Computed values

In2AlSc5N8 (P2, No. 3), -0.75% biaxial strain in the (001) plane by GGA-PBEsol → mean atomic volume 11.1 Å³ per atom